DFT results

Within r2SCAN + T-matrix and Boltzmann transport, interstitial Ni in zinc-blende BP in F-43m (charge +1, 1 unpaired electron, no free-carrier scattering, 1e20 defects/cm³) (remark: this method missed its lab check on dopants that give free carriers; leaves out scattering by the defect's spin or reorientation; sensitive to a small gap between the defect's levels) is found to have a mean phonon-defect scattering rate τ⁻¹ at a frequency of 1.5 THz of 0.37 ns⁻¹, a mean phonon-defect scattering rate τ⁻¹ at a frequency of 2 THz of 1.7 ns⁻¹, a mean phonon-defect scattering rate τ⁻¹ at a frequency of 3 THz of 280 ns⁻¹, a mean phonon-defect scattering rate τ⁻¹ at a frequency of 4 THz of 220 ns⁻¹, a mean phonon-defect scattering rate τ⁻¹ at a frequency of 6 THz of 85 ns⁻¹ and a mean phonon-defect scattering rate τ⁻¹ at a frequency of 8 THz of 65 ns⁻¹.
Within r2SCAN meta-GGA, a free-standing 3 nm thick (010) film of NiSi in Pnma (18 atomic layers, with 3.5 H atoms/nm² adsorbed in an ordered layer on the top face, 300 K, current along [100]) (remark: not checked against measurements) is found to have a conductance per unit width in the ballistic limit of 20.1 G₀/nm, a G_ballistic/A of 0.519 ×10¹⁵ S/m², a ballistic G/A as a fraction of the bulk value of 0.802, a fraction of bulk conductivity at the same constant scattering time of 0.634 and a ballistic conductance normalized to the clean-film value in the same crystallographic direction of 0.899.